Calculated properties

Within rev-vdW-DF2//r2SCAN+rVV10, the etch step (*O)2SiF2 + FNO(g) → (*O)SiF3 + *ONO (FNO breaking the Si-O back bond) on a-SiO2 surface at a coverage of 4.1 F nm⁻² (at the Si atom initially bonded to two F (1.56, 1.58 Å) and two O (1.60, 1.61 Å), 1.61 Å bond cleaved, 1.45 nm² surface cell) (remark: not checked against measurements; one patch of a glass that a learned potential made; one site of one small amorphous model; the surface is metastable, as it has a lower form) is found to have an adsorption energy E_ads before reaction (negative = exothermic) of -0.29 eV, an energy of the product state with respect to the non-interacting reactants of -0.06 eV and a reaction energy at the most favourable site found (product relative to separated reactants) of -0.14 eV.

F-43m GaAs containing 3.4×10²⁰ cm⁻³ of C_Ga defects (1.56% of Ga sites) (periodically doped with neutral impurities, r2SCAN cell parameters from before doping, excluding SOC) was studied in TASK on r2SCAN geometries (remark: not checked against measurements), where its conduction band energy at the L point with respect to the CBM in the pristine host equals 0.338 eV.

Within PW6B95-D3(BJ)//ωB97X-D3(BJ), the Zn(C2H4)(C2H5) + H2 abstraction channel of the gas-phase H + Zn(C2H5)2 reaction is found to have a ΔHr(T = 298 K) of -49.3 kJ mol⁻¹.

Within RPBE, the Σ31 (7-32)[11-2] symmetric tilt grain boundary in fcc Cu (remark: not checked against measurements; a lower structure may exist; may depend on the cell's size) is found to have a work of separation of 2.08 J m⁻².

The etch step SF6(g) → 4 F (each on 3 Mo) + SF2 (on 2 Mo) (SF6 breaking its S-F bond) on bare Mo(110) (1.12 nm² cell) was studied in r2SCAN+rVV10, where its difference in zero-point energy between the transition state and the adsorbed state (TS minus adsorbed) equals -0.09 eV, its ZPE correction to ETS (referenced to separated reactants) equals -0.09 eV, its zero-point vibrational energy correction to the adsorption energy before reaction equals 0 eV and its zero-point contribution to the reaction energy, referenced to the separated reactants and taken to the product equals -0.19 eV.

Within ωB97M-V//r2SCAN+rVV10, the reaction HfH* + F* + SiH4(g) → HfH2* + SiH3F(g) at a top Hf atom (originally bonded to 6 F) on amorphous HfF4 model (1.39 nm^2 surface supercell) (remark: not checked against measurements; one site of one small amorphous model) is found to have a reaction energy for uptake of the ligand of 0.81 eV.

An N atom (in N2, which has no bond to the surface; bonded to N; one of 2 alike) of reacted N2O (split into N2 (with no bond to the surface) and O (on Ge)) on bare Ge(100) in the p(2×2) buckled-dimer reconstruction (surface coverage 0.78 nm⁻²) was studied in PBEsol ΔSCF on r2SCAN+rVV10 geometries (remark: not checked against measurements; other products may be lower; less sure, as electrons probably drifted into a level that the hole pulls down; a charge-transfer final state, so the main line may lie higher), where its N 1s binding energy shift relative to N bonded to N in gas-phase N2O equals -3.09 eV.

Within DFT-r2SCAN, a near-interface Si dangling bond backed by three Si, Al2O3 on Si(001) (0.9 Å into the Si from interface 1, the upper (001) face of Si against Al2O3, total charge +1, reaction: Si-H + H in a bond of the channel → bare Si + H2) (remark: one path at one site in one model; an end point may not be fully relaxed; more than one step, with one saddle converged; the path dips below its end; the same calculation in HSE06 missed its lab check) is found to have an Ea,rev of 0.08 eV.

The etch step *Ir + *F → IrF(g) (the Ir is an adatom, and takes F from the terrace) on Ir(111) with a terrace F coverage of 1.0 nm⁻² (1.02 nm^2 surface supercell) was studied in r2SCAN+rVV10 (remark: not checked against measurements; another form of the site takes a further ligand with no barrier), where its surface reaction energy before product desorption equals -0.21 eV and its reaction energy to the most stable adsorbed product state found equals -1.46 eV.

H2O adsorbed on a free monolayer of WSe2 (coverage 0.66 per nm², intact) was studied in ωB97M-V//r2SCAN+rVV10 (remark: not checked against measurements), where its adsorption energy (negative if bound) equals -0.14 eV.

Within DFT-r2SCAN, polar Pca2₁ ZrO2 containing Mg on 6.25% of cation sites together with compensating O-site vacancies on 3.12% of O sites (coherently strained (001) film, 0% biaxial, disorder represented by one Zr30Mg2O62 quasirandom cell, single ferroelectric domain, 1-axis long, 3-axis parallel to the fluorite-referenced polarization) (remark: not checked against measurements) is found to have a piezoelectric charge constant d33,f of a clamped film, perpendicular to the film plane of -0.12 pm/V.

the aqueous conversion of [Fe(C6H4N3)(H2O)5]⁺ (octahedral, quintet, ligand bound by 1 ring N) to [Fe(C6H4N3)(H2O)4]⁺ (trigonal bipyramidal, quintet, ligand bound by 1 ring N) (balanced by liquid water; ligand, in any protonation state: benzotriazole) was studied in ωB97M-V/SMD//B3LYP-D4 with no outer waters (remark: not checked against measurements), where its standard Gibbs energy difference (products − reactants) at 25 °C equals 6.1 kJ mol⁻¹.

the gas-phase reaction Al(N(CH3)2)Cl2 → Al(CH3NCH2)Cl2 + H was studied in rev-vdW-DF2//PBE0-D3(BJ) (remark: not checked against measurements), where its ΔHr(T = 298 K) equals 375.1 kJ mol⁻¹.

Within r2SCAN with HSE06 band edges, an interstitial fluorine atom (F_i) in B-Ta2O5 (at the chemical-potential limit giving the lowest formation energy, Δμ(F) = -2.88 eV (elemental reference)) (remark: a lower state may be missing; the guest may have taken a host atom's site; not checked against measurements) is found to have a formation energy at the VBM for charge state +3 of -1.65 eV, a formation energy at the VBM for charge state +2 of -0.44 eV and a formation energy at the VBM for charge state +1 of 1.01 eV.

the Ca + V system (two neutral atoms in free space) (lowest electronic state found, relative to the separated-atom limit) was studied in scalar-relativistic PBE0 (remark: not checked against measurements), where its interatomic potential energy U(r) at r = 0.5 Å equals 917.3 eV, its interatomic potential energy U(r) at r = 0.6 Å equals 536.8 eV, its interatomic potential energy U(r) at r = 0.7 Å equals 306.5 eV, its interatomic potential energy U(r) at r = 0.8 Å equals 179.7 eV, its interatomic potential energy U(r) at r = 0.9 Å equals 113.7 eV and its interatomic potential energy U(r) at r = 1 Å equals 74.32 eV.

Within r2SCAN-D4//ωB97X-D3(BJ), the gas-phase reaction MoO2Br2 + SiH3OH → MoO2(OSiH3)Br + HBr (second reactant: a molecular model of a lone silanol, in its smallest model; surface modeled: silica) (remark: not checked against measurements) is found to have a H(TS) − H(separated reactants) at 298 K on the singlet (S = 0) surface of 27.9 kJ mol⁻¹.

RuAl (space group Pm-3m) (strained along the (111) plane normal, no lateral cell relaxation) was studied in DFT-r2SCAN (remark: run without spin, though a magnetic state lies lower at the highest stress), where its stiffness of the softest long-wavelength acoustic mode at a tensile strain of 12% equals 45.0 GPa and its stiffness of the softest long-wavelength acoustic mode at a tensile strain of 15% equals 27.9 GPa.

Within scalar-relativistic Hartree-Fock, the C + P system (two neutral atoms in free space) (lowest-energy state found, classical scattering from the repulsive branch, as a function of c.m. collision energy) (remark: not checked against measurements) is found to have a σm at 100 eV of 1.96 Å², a σm at 300 eV of 0.963 Å², a σm at 1000 eV of 0.393 Å² and a σm at 3000 eV of 0.145 Å².

A gallium–vacancy defect pair (Ga_Zn–Va_O) in InGaZnO4 (space group P2/m) (cations ordered, O site, first shell of 2 Ga + 2 Zn with mean distance 1.99 Å, m_tot = 1 μB at q = +2 and 0 μB at q = +1, metastable (not lowest-energy) state at q = +2) was studied in HISS (remark: one charge is never the lowest (negative U); the pair isn't bound at some charges; such values missed their lab check), where its ΔE_rel at q = +2, initial geometry q = +1 equals 1.48 eV, its Huang–Rhys factor S for relaxation in charge state +2 from the geometry of charge state +1 equals 68, its energy of the effective phonon mode at charge +2, 1D configuration coordinate for the +2/+1 transition equals 19 meV, its ΔE_rel at q = +1, initial geometry q = +2 equals 1.28 eV, its Huang–Rhys factor S for relaxation in charge state +1 from the geometry of charge state +2 equals 54 and its energy of the effective phonon mode at charge +1, 1D configuration coordinate for the +2/+1 transition equals 20 meV.

Within transition-state theory on rev-vdW-DF2//r2SCAN+rVV10, (cyclopentadienyl)tris(dimethylamido)hafnium adsorbed on a full inhibitor layer of iodoethane (bound by EtI → C2H4* + I* + ½ H2; 2.7 per nm²) on clean tungsten (110) surface (1.48 nm² periodic slab, gas held at 10 Pa) (remark: not checked against measurements; with estimated vibrations) is found to have a log10 of the equilibrium fractional coverage by the intact molecule at 250 °C, ignoring reactions of -9.9.

The bound vacancy–carbon pair in Ru (space group P6_3/mmc) (C adjacent to 5 Ru) was studied in r2SCAN+rVV10 on rescaled r2SCAN geometries (remark: not checked against measurements), where its interstitial C–vacancy binding energy without zero-point correction (positive = attractive) equals 1.00 eV and its energy released when the vacancy captures an interstitial C atom (positive if exothermic, with r²SCAN zero-point correction) equals 1.01 eV.

an isolated pair of neutral Na and Mn atoms (lowest electronic state found) was studied in scalar-relativistic r2SCAN, where its HOMO eigenvalue at an interatomic distance of 1 Å equals -2.40 eV, its HOMO eigenvalue at an interatomic distance of 1.1 Å equals -2.21 eV, its HOMO eigenvalue at an interatomic distance of 1.2 Å equals -2.98 eV, its HOMO eigenvalue at an interatomic distance of 1.3 Å equals -2.87 eV, its HOMO eigenvalue at an interatomic distance of 1.4 Å equals -2.83 eV and its HOMO eigenvalue at an interatomic distance of 1.5 Å equals -2.84 eV.

Within r2SCAN+rVV10, the etch step (*Ge)(*GeH)(*Si)Si(OH) + HF(g) + HF(g) → (*Ge)(*GeH)SiF(OH) + *SiH + HF(g) (HF breaking the Si-Si back bond, with a second HF as the proton's relay) on (OH + H)/Si0.5Ge0.5(100) (one Si–OH and one Ge–H per dimer, alternate sides of the row) (target Si bound before the step to O at 1.66 Å, another Si at 2.36 Å and two Ge neighbours at 2.40 and 2.47 Å, 2.36 Å bond severed, in-plane cell area 1.22 nm²) (remark: its k-points omit Γ, so the gap may be too wide; one random arrangement of the alloy) is found to have a vacuum-referenced highest occupied eigenvalue of the slab prior to the step of -4.73 eV, a lowest unoccupied orbital energy of the initial slab on the absolute vacuum scale of -3.24 eV, a slab HOMO energy vs. vacuum after reaction, with any gas-phase product removed of -4.96 eV and a vacuum-aligned lowest unoccupied level of the product slab, free of gaseous products of -3.29 eV.

Within DFT-r2SCAN, w-GaN:B with B at 8.33% of cation sites (zero external stress, single Ga44B4N48 SQS cell, lowest-lying free (unconstrained) switching path found, 48-f.u. cell) (remark: not checked against measurements) is found to have a polarization switching barrier of 109.4 meV per formula unit.